Simulation summary

1. Al2Ag6Mg3 [P-1, triclinic]: DFT-r2SCAN ħω_p 5.61 eV, root-mean-square Fermi velocity 9.32 ×10⁵ m/s, ρ_0 × λ 15.6 ×10⁻¹⁶ Ω m², minimum unscreened plasma frequency 4.93 eV, plasma frequency along the direction where it is highest 6.19 eV, ρλ along the most favorable axis 13.0 ×10⁻¹⁶ Ω m²
2. PdNi4La [Cmmm, orthorhombic]: DFT-r2SCAN ħω_p 3.91 eV, root-mean-square Fermi velocity 3.36 ×10⁵ m/s, ρ_0 × λ 12.7 ×10⁻¹⁶ Ω m², minimum unscreened plasma frequency 3.36 eV, plasma frequency along the direction where it is highest 4.35 eV, ρλ along the most favorable axis 10.4 ×10⁻¹⁶ Ω m²
3. Sc8MgC4 [C2/m]: DFT-r2SCAN ħω_p 1.71 eV, root-mean-square Fermi velocity 1.83 ×10⁵ m/s, ρ_0 × λ 34.5 ×10⁻¹⁶ Ω m², minimum unscreened plasma frequency 1.13 eV, plasma frequency along the direction where it is highest 2.45 eV, ρλ along the most favorable axis 18.2 ×10⁻¹⁶ Ω m²
4. GaIr5Mg2Si2 [P4/mbm, tetragonal]: DFT-r2SCAN ħω_p 4.19 eV, root-mean-square Fermi velocity 5.98 ×10⁵ m/s, ρ_0 × λ 17.7 ×10⁻¹⁶ Ω m², minimum unscreened plasma frequency 2.76 eV, plasma frequency along the direction where it is highest 6.12 eV, ρλ along the most favorable axis 8.41 ×10⁻¹⁶ Ω m²